Calculated properties

Calculations on one impact of a neutral 5 eV H atom on Si0.5Ge0.5(100)-2×1 passivated with one chlorine atom per dimer atom (incident along the normal, on a line that passes 0.53 Å from Cl 2.0 Å above the top and 1.22 Å from Ge at the top, slab at 0 K, depths below the host's highest atom, negative above it) with r2SCAN molecular dynamics (remark: one trajectory, not a mean) yield an instantaneous separation r between the projectile and its nearest neighbour at 11.4 fs of 1.86 Å, an instantaneous separation r between the projectile and its nearest neighbour at 13.5 fs of 2.18 Å, an instantaneous separation r between the projectile and its nearest neighbour at 17.7 fs of 1.77 Å, an instantaneous separation r between the projectile and its nearest neighbour at 19.8 fs of 1.91 Å, an instantaneous separation r between the projectile and its nearest neighbour at 21.9 fs of 2.25 Å and an instantaneous separation r between the projectile and its nearest neighbour at 26.1 fs of 3.21 Å.
With r2SCAN+rVV10, we obtain for the reaction Zr(OH)4* → Zr(OH)4(g) at the added Zr atom (originally bonded to 6 F) on β-ZrF4(100) with one added ZrF4 unit (1.54 nm² cell) (remark: not checked against measurements) a desorption energy of the etching product of 3.42 eV.